DFT results

We ran LAK on r²SCAN geometries on an O vacancy (charge +1; the missing O was bonded to 3 In and 2 Zn; nearest metals Zn at 1.8 Å, In at 2.2 Å, In at 2.4 Å, Zn at 2.5 Å and In at 2.7 Å) in amorphous In-Zn oxide (In:Zn = 1:2) (remark: not checked against measurements; a learned potential made the glass; it may ionize in a larger cell; this form is never the stable one in HSE06) and found that its standard deviation of the whole ESR pattern from In, Ga and H hyperfine splittings is 97.1 mT, its standard deviation of the whole ESR pattern from In, Ga and H hyperfine splittings (without the nucleus that adds most) is 8.7 mT and its participation ratio of the spin (as a share of a cell of about 160 atoms) is 0.086.
We ran HSE06 on r²SCAN geometries on an O vacancy holding one H (charge 0; as H on metal; the missing O was bonded to 2 In and 2 Zn; nearest metals Zn at 1.9 Å, In at 2.0 Å, In at 2.5 Å, Zn at 2.8 Å and In at 3.5 Å) in amorphous InGaZnO<sub>4</sub> generated with a cooling rate of 270 K/ps (remark: not checked against measurements; a learned potential made the glass; this form is never the stable one in HSE06) and found that its standard deviation of the whole ESR pattern from In, Ga and H hyperfine splittings is 482.4 mT, its standard deviation of the whole ESR pattern from In, Ga and H hyperfine splittings (without the nucleus that adds most) is 31.5 mT and its participation ratio of the spin (as a share of a cell of about 170 atoms) is 0.033.
We ran HSE06 on r²SCAN geometries on an O vacancy (charge +1; the missing O was bonded to 1 In and 2 Ga; nearest metals Ga at 1.8 Å, Ga at 1.8 Å, In at 2.3 Å, Zn at 3.1 Å and Ga at 3.4 Å) in amorphous phase of In-Ga-Zn-O with 1:1:2 cation stoichiometry (remark: not checked against measurements; a learned potential made the glass; this form is never the stable one in HSE06) and found that its standard deviation of the whole ESR pattern from In, Ga and H hyperfine splittings is 39.3 mT, its standard deviation of the whole ESR pattern from In, Ga and H hyperfine splittings (without the nucleus that adds most) is 19.1 mT and its participation ratio of the spin (as a share of a cell of about 160 atoms) is 0.058.
When an O vacancy (charge +1; the missing O was bonded to 4 In; nearest metals In at 2.1 Å, In at 2.2 Å, In at 2.3 Å, In at 2.7 Å and Ga at 3.6 Å) in indium gallium oxide (amorphous, 2 In per 1 Ga) is calculated with HSE06 on r²SCAN geometries (remark: not checked against measurements; a learned potential made the glass; this form is never the stable one in HSE06), the standard deviation of the whole ESR pattern from In, Ga and H hyperfine splittings is 243.1 mT, the standard deviation of the whole ESR pattern from In, Ga and H hyperfine splittings (without the nucleus that adds most) is 121.7 mT and the participation ratio of the spin (as a share of a cell of about 180 atoms) is 0.050.
We ran HSE06 on r²SCAN geometries on an O vacancy (charge +1; the missing O was bonded to 2 In and 2 Zn; nearest metals In at 1.8 Å, Zn at 2.3 Å, Zn at 2.6 Å, In at 2.6 Å and Zn at 3.3 Å) in indium zinc oxide (amorphous, 2 In per 1 Zn) (remark: not checked against measurements; a learned potential made the glass; it may ionize in a larger cell; this form is never the stable one in HSE06) and found that its standard deviation of the whole ESR pattern from In, Ga and H hyperfine splittings is 463.8 mT, its standard deviation of the whole ESR pattern from In, Ga and H hyperfine splittings (without the nucleus that adds most) is 13.4 mT and its participation ratio of the spin (as a share of a cell of about 170 atoms) is 0.035.
When an O vacancy (charge +1; the missing O was bonded to 4 In; nearest metals In at 2.2 Å, In at 2.2 Å, In at 2.3 Å, In at 2.7 Å and In at 3.8 Å) in amorphous phase of In-Ga-Zn-O with 4:1:1 cation stoichiometry is calculated with HSE06 on r²SCAN geometries (remark: not checked against measurements; a learned potential made the glass; it may ionize in a larger cell; this form is never the stable one in HSE06), the standard deviation of the whole ESR pattern from In, Ga and H hyperfine splittings is 202.8 mT, the standard deviation of the whole ESR pattern from In, Ga and H hyperfine splittings (without the nucleus that adds most) is 101.5 mT and the participation ratio of the spin (as a share of a cell of about 170 atoms) is 0.092.
We ran DFT (r2SCAN) on an O vacancy (charge +1; the missing O was bonded to 1 In and 2 Ga; nearest metals In at 2.1 Å, Ga at 2.3 Å, Ga at 2.4 Å, In at 3.1 Å and Ga at 3.5 Å) in indium gallium oxide (amorphous, 1 In per 2 Ga) (remark: not checked against measurements; a learned potential made the glass; this form is never the stable one in HSE06) and found that its standard deviation of the whole ESR pattern from In, Ga and H hyperfine splittings is 638.6 mT, its standard deviation of the whole ESR pattern from In, Ga and H hyperfine splittings (without the nucleus that adds most) is 21.4 mT and its participation ratio of the spin (as a share of a cell of about 180 atoms) is 0.025.
When interstitial H (charge 0; as H on metal; nearest metals Ga at 1.8 Å, Zn at 2.6 Å, Zn at 2.7 Å, Ga at 2.7 Å and In at 3.1 Å) in amorphous In-Ga-Zn oxide (In:Ga:Zn = 5:1:6) is calculated with LAK on r²SCAN geometries (remark: not checked against measurements; a learned potential made the glass; this form is never the stable one in HSE06), the standard deviation of the whole ESR pattern from In, Ga and H hyperfine splittings is 18.2 mT, the standard deviation of the whole ESR pattern from In, Ga and H hyperfine splittings (without the nucleus that adds most) is 8.6 mT and the participation ratio of the spin (as a share of a cell of about 160 atoms) is 0.022.
We ran LAK on r²SCAN geometries on interstitial H (charge 0; as H on metal; nearest metals Zn at 1.7 Å, Ga at 2.1 Å, Ga at 2.6 Å, Ga at 2.7 Å and Ga at 3.1 Å) in amorphous In-Ga-Zn oxide (In:Ga:Zn = 1:4:1) (remark: not checked against measurements; a learned potential made the glass; this form is never the stable one in HSE06) and found that its standard deviation of the whole ESR pattern from In, Ga and H hyperfine splittings is 18.4 mT, its standard deviation of the whole ESR pattern from In, Ga and H hyperfine splittings (without the nucleus that adds most) is 4.3 mT and its participation ratio of the spin (as a share of a cell of about 170 atoms) is 0.034.
We ran LAK on r²SCAN geometries on an O vacancy holding one H (charge 0; as H on metal; the missing O was bonded to 3 In and 1 Zn; nearest metals In at 2.0 Å, In at 2.1 Å, Zn at 2.4 Å, Zn at 3.2 Å and Zn at 3.2 Å) in amorphous In-Ga-Zn oxide (In:Ga:Zn = 2:1:3) (remark: not checked against measurements; a learned potential made the glass; it may ionize in a larger cell; this form is never the stable one in HSE06) and found that its standard deviation of the whole ESR pattern from In, Ga and H hyperfine splittings is 296.9 mT, its standard deviation of the whole ESR pattern from In, Ga and H hyperfine splittings (without the nucleus that adds most) is 16.3 mT and its participation ratio of the spin (as a share of a cell of about 160 atoms) is 0.061.
We ran DFT (r2SCAN) on an O vacancy (charge +1; the missing O was bonded to 2 Ga and 1 Zn; nearest metals Ga at 1.6 Å, Zn at 1.8 Å, Ga at 2.0 Å, Ga at 3.3 Å and Ga at 3.4 Å) in amorphous phase of In-Ga-Zn-O with 1:1:4 cation stoichiometry (remark: not checked against measurements; a learned potential made the glass; it may ionize in a larger cell; this form is never the stable one in HSE06) and found that its standard deviation of the whole ESR pattern from In, Ga and H hyperfine splittings is 66.3 mT, its standard deviation of the whole ESR pattern from In, Ga and H hyperfine splittings (without the nucleus that adds most) is 39.2 mT and its participation ratio of the spin (as a share of a cell of about 160 atoms) is 0.072.
When an O vacancy holding one H (charge 0; as H on metal; the missing O was bonded to 1 In and 2 Zn; nearest metals Zn at 1.8 Å, In at 2.2 Å, Zn at 2.5 Å, Zn at 2.8 Å and Zn at 3.0 Å) in amorphous phase of In-Ga-Zn-O with 1:3:6 cation stoichiometry is calculated with LAK on r²SCAN geometries (remark: not checked against measurements; a learned potential made the glass; it may ionize in a larger cell; this form is never the stable one in HSE06), the standard deviation of the whole ESR pattern from In, Ga and H hyperfine splittings is 15.2 mT, the standard deviation of the whole ESR pattern from In, Ga and H hyperfine splittings (without the nucleus that adds most) is 12.2 mT and the participation ratio of the spin (as a share of a cell of about 150 atoms) is 0.068.